DFT results

We ran PET-MAD-S 1.6 (machine-learned potential) on Al6AsSb5 in C2 and found that its volume is 28.4 Å³ per atom.